First-principles data

Q: What does GGA-PBEsol give for orthorhombic Al<sub>2</sub>Sn<sub>2</sub>SeS<sub>3</sub> [Fmm2]?
A: The bulk modulus is 42 GPa.

Task: estimate the GGA-PBEsol result for tetragonal Ti-Nb-Mo-Zn compound TiNbMoZn [P4mm].
Answer: bulk modulus 166 GPa